Simulation summary

According to GGA-PBEsol, Zn2MgAl2 [I4/mmm] has an E$_{form}$ of -0.02 eV/atom.
At the MACE-MPA-0 (machine-learned potential) level, rhombohedral BeHg$_{2}$ZnTe$_{4}$ [R3m] (+1.2% biaxial strain in the (10-10) plane) shows a lowest optical phonon frequency at Γ (imaginary shown as negative) of 21.01 1/cm.